First-principles data

- ScAuIn (P-6m2, hexagonal), (11-20) face, t_film = 7.0 Å: HSE calculated energy gap 0.0 eV
- W3Mo2S5Se5 (Cm, monoclinic), sheet, 2-layer slab: HISS calculated energy gap 1.8 eV
- TiTa2NbC4 (I-4m2, tetragonal), (100) face, t_film = 4.4 Å: r2SCAN+SOC calculated energy gap 0.0 eV
- WRu5 (P-62m), (10-10) surface, 4.1 Å film: HSE calculated energy gap 0.0 eV
- Sc2AlNbO7 (Cm, monoclinic): r2SCAN+rVV10 calculated energy gap 4.6 eV
- HfPtPdCu (I-4m2): HSE calculated energy gap 0.0 eV
- Mg2TeS (Cm): evGW@r2SCAN calculated energy gap 3.8 eV
- La2ReO5 (I4/m, tetragonal), (101) face, t_film = 9.9 Å: GGA-PBEsol calculated energy gap 0.0 eV
- Rh2CoAl3 (P4/mmm), (110) surface, 8.3 Å film: HISS calculated energy gap 0.0 eV
- BaPdAgZn (R3m, rhombohedral), (11-20) face, t_film = 11.2 Å: optB86b-vdW calculated energy gap 0.0 eV
- Ni3AuBi8 (R-3, rhombohedral), (0001) face, t_film = 11.2 Å: GGA-PBEsol calculated energy gap 0.0 eV
- germanium ditelluride (GeTe2) (I-42d, tetragonal): LDA calculated energy gap 0.0 eV [experiment: GeTe2 (phase not stated): optical gap = 0.82 eV (film, annealed at 100 °C, partly crystallised, Tauc plot)]
- Fr2SnI4 (I4/mmm, tetragonal), (100) face, t_film = 12.3 Å: HSE12s calculated energy gap 1.8 eV
- NbW2Mo, (010) film, about 9 Å thick (on the ordered crystal's own axes), with Ta for the outermost Mo: HSE calculated energy gap 0.0 eV
- Ba2Pt3Zn6 (P-62m, hexagonal), (10-10) face, t_film = 6.8 Å: r²SCAN calculated energy gap 0.0 eV
- MnFeNiGa (F-43m, cubic), (110) face, t_film = 8.0 Å: HSE calculated energy gap 0.0 eV